Computed values

r²SCAN run on orthorhombic ZrSi2 (space group Cmcm, No. 63), Li incorporated on the Si sublattice (LiSi), most stable of the symmetry-inequivalent sites finished: net Bader charge of lithium = 0.82 e, magnetic moment on the Li atom = 0 μB, relaxation volume = 0.0 Å³, d_min(Li-Si) = 2.52 Å, d_min(Li-Zr) = 2.72 Å
r²SCAN run on lithium interstitial in amorphous TaB2, optimized from starting points in the largest free-volume pockets, avg. over sites (remark: a learned potential made the glass) finished: atoms-in-molecules (AIM) charge on Li in its relaxed site = 0.82 e, Bader atomic volume of Li in the relaxed resting position = 2.5 Å³, magnetic moment of Li at rest = 0 μB, d_min(Li–X) at rest, X = any neighbouring atom = 2.02 Å